First-principles data

HfSiO4 (hafnium silicate) (No. 216) / PET-OMat-S (machine-learned potential) / highest zone-centre vibration of the computed cell: 1124 cm⁻¹
LuSiGeNbO8 (No. 119), external pressure of 2 GPa / rVV10 / volume: 11.6 Å³/atom
CdZnTe2 (P3m1) / PBE / volume: 32.9 Å³/atom
ordered Cd0.25Zn0.75Te (No. 156) / Stillinger-Weber (force field) / volume: 29.7 Å³/atom